DFT results

We ran r2SCAN+rVV10 on Rb2SiOS2 (space group C2/m) and found that its cell volume per atom is 26.5 Å³/atom.
When Hf2Cu3Ag (space group P4mm) is calculated with r²SCAN, the cell volume per atom is 15.8 Å³/atom.
We ran r²SCAN on CeCu4Al8 (space group I4/mmm) and found that its cell volume per atom is 15.3 Å³/atom.
When LaMgPd2Zn2 (space group P-3m1) is calculated with r²SCAN, the cell volume per atom is 19.4 Å³/atom.
We ran r2SCAN+U on FrCoPO4 (space group Pna21) and found that its cell volume per atom is 17.5 Å³/atom.
We ran r2SCAN+U+rVV10 on Cs2AgCuBr4Cl2 (space group I4/mmm) and found that its cell volume per atom is 29.2 Å³/atom.
We ran r2SCAN+rVV10 on Li2AgAuI4 (space group I-42m) and found that its cell volume per atom is 32.7 Å³/atom.
When InHf4N2S (space group P-6m2) is calculated with r²SCAN, the cell volume per atom is 15.5 Å³/atom.